First-principles data

Formula; Symmetry; Functional; Energy of formation [eV/atom]
Ba2CaInTe5; Cmc21, #36; r2SCAN+rVV10; -1.43
Ni8Ga2P; Immm, #71; DFT-r2SCAN; -0.31
(Cl3)(AsF6); P21/c, #14; r2SCAN+rVV10; -1.56
RbV2TeO8; P-3; DFT-r2SCAN; -2.04
KNa2Hg4; I4/mmm, #139; DFT-r2SCAN; -0.28
Ba2IrPdIn4; Amm2, #38; DFT-r2SCAN; -0.59
Na2Pd(SeO3)2; C2/m; DFT-r2SCAN; -1.17
Y5Ru2Te2; Cmce, #64; r2SCAN+rVV10; -0.88
Tl2Bi2SnO6; P-3, #147; r2SCAN+rVV10; -1.28
Ba2ThS4; Pbam, #55; r2SCAN+rVV10; -2.42
CePa9O20; P-1, #2; DFT-r2SCAN; -3.87
LaRhBi; Pnma, #62; DFT-r2SCAN; -0.86